Calculated properties

compound & system & functional & remark & transition-state energy relative to the gas-phase reactant [eV] \\
\hline
CH$_3$CH(CH$_3$)OH* → CH$_3$CH(CH$_2$)OH* + H* on Ru(0001) precovered with 2.9 PF$_3$/nm² & simulation cell of 1.02 nm² in the surface plane & optB88-vdW//rev-vdW-DF2 & the same calculation in rev-vdW-DF2 missed its lab check on clean surfaces' barriers; any barrier to entering the layer is left out & -0.52 \\
elementary step Rh(acac)3* → Rh(CH$_3$C(O)CHC(CH$_2$)O)(acac)2* + H* on Rh(211) with 1.1 acac nm⁻² preadsorbed & 1.78 nm² cell, acac: acetylacetonate & RPBE//rev-vdW-DF2 & the barrier may be too high, as the path starts above the reactants' lowest state; any barrier to entering the layer is left out & 2.78 \\
the reaction (CH3)2NNH2* → CH3N(CH2)NH2* + H* on Mo(110) precovered with 1.1 PhMe per nm² & 1.75 nm² cell & rev-vdW-DF2 & this method missed its lab check on clean surfaces' barriers; any barrier to entering the layer is left out & -1.09 \\
O loss from adsorbed HCOOH to give CHOH* and O* on Ir(111) after preadsorption of 1.9 C5H5 per nm² & simulation cell of 1.61 nm² in the surface plane & r²SCAN+rVV10//rev-vdW-DF2 & the same calculation in rev-vdW-DF2 missed its lab check on clean surfaces' barriers; the layer has a lower arrangement that the search missed; any barrier to entering the layer is left out & -0.03 \\